Simulation summary

Calculations on the gas-phase formation of PtClF5 and BCl2F from PtF6 and BCl3 via ligand exchange with r2SCAN-D4//ωB97X-D3(BJ) (remark: not checked against measurements; strong spin-orbit coupling is left out) yield a TS enthalpy at 298 K vs. separated reactants (triplet path, step 1 of 2) of -32.6 kJ mol⁻¹.
Calculations on the reaction AsH3(g) → AsH2* + H* (dissociative adsorption; AsH2 goes to the Al rest atom and H to the Al adatom) at an adatom and the nearest rest atom (bare Al and bare Al) on clean AlN(0001) slab with Al adatoms in 2×2 periodicity (1.00 nm² supercell) with rev-vdW-DF2//r2SCAN+rVV10 (remark: r2SCAN+rVV10 missed its lab check on barriers; one fragment hasn't reached its own site; other bonds change too) yield an E_a (reverse) of 1.47 eV.
Calculations on an O atom (bonded to Mo) of intact adsorbed MoO2Cl2 on hydroxyl-terminated monoclinic HfO2 (-111) (terminal OH: 2.3 nm⁻², bridging OH: 2.3 nm⁻², H2O: 2.3 nm⁻²) (areal coverage of 0.76 per square nanometer) with HSE06 ΔSCF on r2SCAN+rVV10 geometries (remark: not checked against measurements; a bond of the surface opens) yield an O 1s core-electron binding energy shift (ΔCEBE) relative to O bound to Mo in an isolated MoO2Cl2 molecule of -2.35 eV.
Calculations on the etch step (*O)SiF3 + HF(g) + iPrOH(g) → *OH + CH3(CH(CH3)(OH))(g) + SiF4(g) (HF breaking the last Si-O back bond, with iPrOH as the proton's relay; once the site has reacted with 2 HF) on amorphous SiO2 surface with a coverage of 4.1 OH/nm² (initial d(Si-F) = 1.56, 1.57, 1.57 Å and d(Si-O) = 1.60 Å at the reacting Si, 1.60 Å bond broken, cell area 1.45 nm²) with RPBE//r2SCAN+rVV10 (remark: r2SCAN+rVV10 missed its lab check on barriers; one patch of a glass that a learned potential made; one site of one small amorphous model; the saddle covers only part of the step; the surface is metastable, as it has a lower form) yield a reaction barrier measured from the adsorbed initial state of 0.55 eV, a TS energy relative to isolated reactants of 0.15 eV and an overall energy barrier (largest increase from any state to a subsequent one, including desorption) of 0.55 eV.